AlN(0001) covered with H, neutral Y atom on Al's site, 3/4-monolayer H on the top-layer atoms, 1.00 nm² in-plane cell | r²SCAN+rVV10 (remark: includes a rearrangement of the surface; charges from the smooth valence density) | Bader charge of the Y atom (in the top atomic layer (a covered site)) 2.10 e | Bader charge of the Y atom (in the top atomic layer (a threefold site)) 2.12 e | Bader charge of the Y atom (in the third atomic layer) 1.97 e | Bader charge of the Y atom (in the fifth atomic layer) 1.97 e